Computed values

DFT-r2SCAN run on Y2MgSn2 (P4/mbm) finished: V/N = 26.4 A^3/atom
HSE06 defect energies with mass action run on MoSe₂ (dopant: Nb, doping density: 10^19.8/cm³, growth: 1100 °C at anion share 0.65) finished: log10 of the p-type carrier density in 1/cm³ = 18.79, solid solubility as log10(atoms/cm³) = 20.94, chemical potential excess over saturation = -0.796 eV
DFT (LDA) run on ZrAsP (P4/nmm, No. 129) finished: magnetization M = 0.00 μ_B/atom
HSE06+D3 run on CsAs₄O₆Cl (P6/mmm, No. 191) finished: calculated band-gap energy = 4.80 eV
DFT-r2SCAN run on Pd₉Tl₂Pb (P4/mmm, No. 123) finished: V/N = 16.7 A^3/atom
PBEsol run on In2O3: In2O3 with 2 Ga, 1 O and 1 Si added, and 3 In removed, in charge state −1, structure 34780b finished: net change in energy since the start = 0.07 eV
r²SCAN+rVV10 run on BaInGeH (P3̄m1, No. 164), (101̄2) surface plane finished: E_surf = 0.74 J m-2
DFT-r2SCAN run on Na₂SnO₃ (C2/c, No. 15), (101) surface plane finished: E_vac − E_VBM = 5.35 eV
DFT-r2SCAN run on ThFeH6 (R-3m) finished: formation energy per atom = -0.32 eV/atom
DFT-r2SCAN run on AcPdP (P6̄m2, No. 187) finished: magnetization M = 0.00 μ_B/atom
DFT-r2SCAN run on ThNiSb (F4̄3m, No. 216), (110) surface plane, non-spin-polarized finished: E_surf = 1.03 J m-2
r²SCAN+rVV10 run on La₂Rh₃Bi (R3̄m, No. 166) finished: ρ_calc = 10.60 g/cm^3, E_hull (compound itself excluded from the hull) = 127 meV atom⁻¹, cohesive energy per atom = 5.42 eV/atom, Fermi-level density of states = 0.70 per eV per atom